Task: estimate the PBEsol result for Co substituting for Ni at the (011) twin boundary in MnP-type NiSi (one solute atom per 0.66 nm²) (remark: not checked against measurements).
Answer: Rice-Wang change in work of separation per solute atom, solute at its most stable site on either fracture surface (negative if embrittling) 0.20 eV

Task: estimate the HSE06 result for the S_O-N_O complex in quartz (silica) (P3₂21) (charge 0, spin 1/2, about C1 symmetry, nucleus: O with 2 Si at 1.61 to 1.62 Å, 2.62 Å from the atom with the most spin).
Answer: isotropic ¹⁷O hyperfine constant A_iso -3.19 MHz, ¹⁷O dipolar hyperfine coupling T (A∥ = a_iso + 2T) -6.95 MHz, eQV_zz/h at the ¹⁷O nucleus -5.02 MHz, η 0.40, net spin within the atom's Voronoi cell 0.036 electrons and site-projected net spin of s character (PAW sphere) 0.001 electrons

Task: estimate the r2SCAN result for diffusion of the pair of substitutional La and a vacancy on Hf sites in bulk monoclinic HfO2 (charge -5) (remark: this method missed its lab check; no finite-size charge correction).
Answer: migration activation energy 3.60 eV

Q: What does ωB97X-D3(BJ) give for the transition state of the gas-phase oxidative addition Rh(hfac)(CO)2 + CH4 → RhH(hfac)(CH3)(CO)2 (singlet path; hfac: hexafluoroacetylacetonate)?
A: The unsigned imaginary frequency ν_i is 986 cm-1 and the sum of Hirshfeld charges on the atoms of the first reactant is 0.01 e.

Q: What does RPBE//rev-vdW-DF2 give for MoHCp adsorbed on Si-terminated Mo5Si3(110) (remark: the same calculation in rev-vdW-DF2 missed its lab check)?
A: The formation energy w.r.t. Mo(s) + CH₄(g) + H₂(g) is 5.13 eV.

Task: estimate the PBEsol on HSE06 geometries result for the V_Al-Sc_Al complex in wurtzite aluminum nitride (charge -1, spin 1, about Cs symmetry, nucleus: Al with 4 N at 1.87 to 1.89 Å, 1.89 Å from the atom with the most spin, mean of 2 alike).
Answer: ²⁷Al nuclear quadrupole coupling constant (NQCC) 3.16 MHz and net spin within the atom's Voronoi cell 0.005 electrons

Q: What does HSE06 at r²SCAN's lattice give for C on Si's site next to Mg on Si's site in 4H-SiC (P63mc) (4H polytype, charge +1, Cs symmetry, local vibrational mode: the highest of 4, mainly a stretch of C-C) (remark: the ground state's spin is unsure)?
A: The harm. freq. is 1264 cm-1.

Task: estimate the harmonic transition-state theory on r²SCAN+rVV10//rev-vdW-DF2 result for the reaction HfCl4* + SiCl3* → HfCl3* + SiCl4* on Si-terminated HfSi(210) (axes b < c < a) (remark: the same calculation in rev-vdW-DF2 missed its lab check on barriers; further bonds break past the saddle).
Answer: log10 k_fwd (s⁻¹ per site, unit coverages) at 200 °C -9.6, log10 k_fwd (s⁻¹ per site, unit coverages) at 300 °C -5.4, log10 k_fwd (s⁻¹ per site, unit coverages) at 400 °C -2.5 and 300 °C reverse rate constant per site at unit coverages, log10(k/s⁻¹) 13.1

Q: What does RPBE ΔSCF on r²SCAN+rVV10 geometries give for a C atom (bonded to H, 2 C and Co; C-C 1.40 to 1.44 Å, C-Co 2.15 Å; one of 4 alike) of intact adsorbed CoCp2 on bare Ir(111) (coverage 0.98 per nm²) (remark: not checked against measurements; partly dissociated, with a bond stretched by over 18%; may be in another magnetic state)?
A: The E_B(C 1s) + Φ(adsorbate-free surface) − E_B(C 1s of C bonded to 4 H in gas-phase CH₄) is -1.36 eV.

Task: estimate the PBEsol result for the band of the C-C stretch of CH3 bonded to C (mixed with the bend of CH bonded to two C and O; rock of CH3 bonded to C; the higher in wavenumber of 2 such; one mode per cell) at the reacting site after the step AlMe2(OiPr) → AlMe(OiPr)* + Me* on Mo(110) with no preadsorbed species (1.1 nm² cell) (remark: such values missed their lab check in r2SCAN+rVV10; the product may have lower forms).
Answer: harm. freq. 1109 cm-1

Task: estimate the r²SCAN molecular dynamics result for the recoil ejection of H from the surface of p(2×2)-reconstructed Si(100) slab (initially adsorbate-free, tilted dimers) with HBr added at an areal density of 0.8 nm⁻² (kick along the outward normal to the H atom, which has 1 H-Si bond to the surface and lies 0.63 Å below the highest atom, 1.18 nm² cell at 0 K) (remark: this method missed its lab check on differences between elements' cohesive energies).
Answer: threshold energy for recoil ejection 3.59 eV and ratio of the threshold recoil energy T_th to the fixed-atom removal energy E_rem 1.03

Q: What does HSE06 give for the N_O-C_O complex in α-alumina (in its lowest form at each charge) (remark: not checked against measurements)?
A: The formation enthalpy change ΔH_f of the defect (q = -1, E_F = E_VBM) at -1.5% hydrostatic volumetric strain is 182 meV, the formation enthalpy change ΔH_f of the defect (q = -1, E_F = E_VBM) at +1.5% hydrostatic volumetric strain is -184 meV, the formation enthalpy change of the defect in charge state -1 with -2% equibiaxial strain in the (001) plane, Fermi energy at the valence-band edge is 490 meV, the formation enthalpy change of the defect in charge state -1 with +2% equibiaxial strain in the (001) plane, Fermi energy at the valence-band edge is -692 meV, the change in defect formation energy at -1% strain under uniaxial stress along [100] for charge state -1, most favorable orientation, Fermi level at the VBM is 34 meV and the change in defect formation energy at +1% strain under uniaxial stress along [100] for charge state -1, most favorable orientation, Fermi level at the VBM is -158 meV.

Q: What does RPBE give for a single Pt adatom at a square-microfacet (A-type) step on the Rh(111) surface (remark: the same calculation in r2SCAN+rVV10 missed its lab check on metal adatoms)?
A: The E_ads(step foot) relative to the gas-phase atom (negative = exothermic) is -4.960 eV.

Q: What does HSE06//r²SCAN+rVV10 give for the reaction 1/2 O2(g) → O(surface) on diamond(111), with one H on each top C atom, after adsorbing 2.3 O per nm² (0.88 nm² cell) (remark: r2SCAN+rVV10 missed its lab check on metals)?
A: The mean differential reaction energy over the range from zero to this coverage is -1.61 eV and the coverage-averaged reaction energy, 1.1 nm⁻² → this coverage is -1.67 eV.

Q: What does r²SCAN-D4/SMD//B3LYP-D4 give for the aqueous oxidation of the Ge-Ge bond of Ge(OGeH3)2(GeH3)-GeH3 (a cluster model of germanium under its native oxide) by H2O2 (3 further explicit waters, etchant at 1 mol/L, multistep oxidation) (remark: this method missed its lab check)?
A: The ΔG(separated reactants → reactant complex) at 25 °C is 13.1 kJ mol⁻¹, the relative Gibbs energy of the intermediate adduct (25 °C, separated reactants taken as zero) is 67.4 kJ mol⁻¹, the ΔG(TS2) vs. separated reactants (Ge–O forming, Ge–Ge and O–O breaking, 25 °C) is 88.2 kJ mol⁻¹ and the product-complex free energy at 25 °C, referenced to the free reactants is -364.1 kJ mol⁻¹.

Q: What does r²SCAN+rVV10 give for one W atom on free-standing single-layer trigonal-prismatic (1H) MoS₂ with one top-face S vacancy, at 6% biaxial tensile strain (at the transition state for passing through)?
A: The vertical displacement from the sheet midplane, upward positive is -1.12 Å, the electrons lost by W according to Bader charge analysis is 0.96 e, the Hirshfeld magnetic moment of W is 0.31 μB and the N↑ − N↓ is 2 μB.

Q: What does DD-PBE0 on r²SCAN geometries give for interstitial Al in amorphous Hf₂Si₂O₅N₂ (charge +1, Fermi level at mid-gap, mean over cells' lowest sites) (remark: not checked against measurements; a learned potential made the glass; charge or spin leaves the guest in some cells)?
A: The formation energy with μ_Al set to the energy of an isolated Al atom is -4.72 eV.

Q: What does HSE06 (relaxed in HSE06) give for interstitial H in amorphous In-Sn-O with an In/Sn atomic ratio of 1/1 (remark: a learned potential made the glass; not checked against measurements)?
A: The std. dev. over sites of the lowest single-hop barrier for the proton to move to another O, charge +1 is 0.37 eV.

Q: What does DD-PBE0 on HSE06 geometries give for the Si_Hf-Al_Hf complex in ordered Hf₀.₅Zr₀.₅O₂ (Pc) (polar orthorhombic phase, Hf and Zr in alternate (001) planes, charge 0, spin 1/2, about C1 symmetry, nucleus: Zr with 7 O at 2.02 to 2.37 Å, 2.15 Å from the atom with the most spin) (remark: a lower, rearranged state exists; the isotropic part is numerically unsure by about 3 MHz; the isotropic part lacks core polarization)?
A: The isotropic ⁹¹Zr HFCC is 6.57 MHz.

Q: What does transition-state theory with Eckart tunneling on ωB97M-V//ωB97X-D3(BJ) give for the gas-phase abstraction Sc(MeCp)3 + CH3 → Sc(cyclo[C(CH2)CHCHCHCH])(MeCp)2 + CH4 (remark: not checked against measurements)?
A: The log₁₀ reaction probability per collision (100 °C, high-pressure limit) is -8.9, the log₁₀ reaction probability per collision (200 °C, high-pressure limit) is -8.1, the log₁₀ reaction probability per collision (300 °C, high-pressure limit) is -7.4 and the log₁₀ reaction probability per collision (400 °C, high-pressure limit) is -6.9.

Task: estimate the rev-vdW-DF2 result for substitutional Zn at a site 4.5 Å below the Ti(0001) surface (remark: magnetic, but relaxed without spin).
Answer: z(Zn) − z(top atoms of clean surface) -4.51 Å, deviation of the zinc atom from the regular lattice position 0.02 Å, d_min(Zn–Ti) 2.82 Å, atoms-in-molecules (AIM) charge of zinc -1.17 e and maximum atomic displacement d_max in the host 0.07 Å

Q: What does LC-ωPBE-D3(BJ)/SMD//B3LYP-D4 give for the aqueous cleavage of the Si-C bond of Si(OH)₃-CF₃ (a cluster model of a low-k film, as made or after a plasma) by water (3 further explicit waters, in pure water, associative path) (remark: this method missed its lab check)?
A: The effective activation Gibbs energy at 25 °C (maximum rise above the lowest preceding minimum, reactants included) is 105.1 kJ mol⁻¹ and the log10 of the pseudo-first-order Eyring rate constant per bond in s⁻¹ at 25 °C in pure water is -5.6.

Task: estimate the transition-state theory on PBEsol result for a single Na adatom on clean GaN(101̄0) (remark: the same calculation in r2SCAN+rVV10 missed its lab check on barriers; the prefactor is assumed, and may be tenfold off; only a scale, as the barrier is under 3 kT).
Answer: jump rate per path along the easiest diffusion direction at 250 °C 1.2e+12 s⁻¹ and jump rate per path along the easiest diffusion direction at 400 °C 2.5e+12 s⁻¹

Q: What does r²SCAN+rVV10 give for a bilayer of α-In2Se3-type Ga2Te3 (fourfold side down) sliding from AbBcA BaAcB to AbBcA CbBaC stacking (sites lettered from the bottom, anions in capitals) (remark: not checked against measurements; rough, as the gap is nearly or fully closed; a layer's own planes slip at some shifts, so it may keep its form only by symmetry)?
A: The change in the electrostatic potential rise from the vacuum below to the vacuum above is 16.6 mV, the reversible 2D polarisation P_⊥ (half the absolute change in perpendicular dipole moment per unit area) is 0.074 pC/m and the interlayer binding energy (in AbBcA CbBaC stacking) is 17.17 meV/Å².